First-principles data

r2SCAN+U predicts that Cs7Co7O16 (space group P-4, no. 81) (element: Cs) has a mean binding energy of cesium in the interstices of 2.65 eV/atom, a relative volume change on filling with cesium of 3.2 % and an energy above competing phases after full Cs insertion of 77 meV/atom.